Computed values

crystal; space group; system; experiment; method; remark; result
2H-SnS2; P-3m1; Br substituting for S, under +1.6% of biaxial strain in the (0001) plane, 1 in 18; undoped SnS2 (hexagonal, P-3m1): band gap 2.3 eV; r2SCAN+D3(BJ); -; "calculated widest band gap in the vicinity of the Fermi level 1.613 eV; calculated HOMO-LUMO gap 0.000 eV"
ordered Ga0.2Al0.4In0.4Sb; #8; -; -; r2SCAN+D3(BJ); doubtful: it includes the strain energy of another functional's geometry; mixing enthalpy with respect to Imm2 GaAl4Sb5 and Imm2 GaIn4Sb5 2.541 meV/atom